With r2SCAN on r2SCAN+rVV10 geometries, we obtain for an isolated slab with 6 metal-atom layers built from bulk ferroelectric Pca21 HfO2 in the (001) orientation (polar axis c, 1×2 cell, with 2 × (OH⁻ added on the positive face and H⁺ added on the negative face), doped with 1 Al for Hf and 1 F for O per 52 Å² cell, dopants in the outermost cation layer at the polarization's negative face) (remark: not checked against measurements) a solution energy (taking up corundum and HF and giving off monoclinic HfO2 and H2O) of -1.628 eV per Al.
With r2SCAN+rVV10, we obtain for an isolated slab with 6 metal-atom layers built from bulk ferroelectric Pca21 ZrO2 in the (001) orientation (polar axis c, 1×2 cell, with 2 × (OH⁻ added on the positive face and H⁺ added on the negative face), doped with 1 Al for Zr and 1 interstitial H per 53 Å² cell, dopants in the middle layers) (remark: not checked against measurements) a solution energy (taking up corundum and H2O and giving off monoclinic ZrO2) of 0.553 eV per Al.